At the r2SCAN+rVV10 level, Cd-doped zinc-blende ZnO (50% of cations replaced) (fully relaxed, single Zn₂₄Cd₂₄O₄₈ SQS) (remark: not checked against measurements) shows an energy referenced to the wurtzite polymorph of 19.6 meV per formula unit.
At the r2SCAN+rVV10 level, rock salt-type Ga₀.₇₅Sc₀.₂₅N:Gd (4.17% of cations) (fully relaxed, single Ga₃₄Sc₁₂Gd₂N₄₈ SQS) (remark: this method missed its lab check) shows an energy referenced to the wurtzite polymorph of 459.2 meV per formula unit.